Calculations on the transition state of the gas-phase oxidative addition Ru(dmbd)(CO)2 + CH3CH2I → Ru(C2H5)(dmbd)I(CO)2 (singlet path; dmbd: 2,3-dimethylbutadiene) with ωB97X-D3(BJ) yield a length of the C-I bond being cleaved of 2.53 Å, a bond order (Mayer) of the C–I bond undergoing cleavage of 0.59, a distance between the Ru and C atoms of the bond being made of 2.69 Å, a BO_Mayer(Ru–C) of the forming bond of 0.30, a distance between the Ru and I atoms of the bond being made of 2.76 Å and a BO_Mayer(Ru–I) of the forming bond of 0.58.
With ωB97X-D3(BJ), we obtain for the gas-phase oxidative addition Ir(MeCp) + CH3CH2I → Ir(C2H5)(MeCp)I a d(C–I) of the broken bond in the product of 3.28 Å, a MBO of the broken C–I bond in the product of 0.02, a r(Ir–C) for the bond formed in the product of 2.06 Å, a Mayer bond order of the product's new iridium–carbon bond of 0.92, a r(Ir–I) for the bond formed in the product of 2.57 Å and a Mayer bond order of the product's new iridium–iodine bond of 0.92.
With ωB97X-D3(BJ), we obtain for the gas-phase oxidative addition Ir(EtCp) + CH3CH2I → Ir(C2H5)(EtCp)I a d(C–I) of the broken bond in the product of 3.28 Å, a MBO of the broken C–I bond in the product of 0.02, a r(Ir–C) for the bond formed in the product of 2.06 Å, a Mayer bond order of the product's new iridium–carbon bond of 0.92, a r(Ir–I) for the bond formed in the product of 2.57 Å and a Mayer bond order of the product's new iridium–iodine bond of 0.92.
Calculations on the gas-phase oxidative addition Ru(PhEt) + CH3CH2I → Ru(C2H5)(PhEt)I (PhEt: ethylbenzene) with ωB97X-D3(BJ) yield a reacting C-I bond distance in reactant 2 of 2.13 Å, a C-I Mayer BO (reacting bond, reactant 2) of 1.03 and a Hirshfeld charge of the reacting C atom in the second reactant of -0.08 e.
Calculations on the formation of [Ir(C2H5)(acac)I] from [Ir(acac)] and CH3CH2I by gas-phase oxidative addition (acac: acetylacetonate) with ωB97X-D3(BJ) yield a d(C–I) of the broken bond in the product of 3.38 Å, a MBO of the broken C–I bond in the product of 0.02, a r(Ir–C) for the bond formed in the product of 2.00 Å, a Mayer bond order of the product's new iridium–carbon bond of 0.98, a r(Ir–I) for the bond formed in the product of 2.58 Å and a Mayer bond order of the product's new iridium–iodine bond of 0.89.
With ωB97X-D3(BJ), we obtain for gaseous CI4⁻ (doublet, anion of: tetraiodomethane) a center-to-ligand C-I separation of 2.230 Å and an I-C-I bond angle of 109 deg.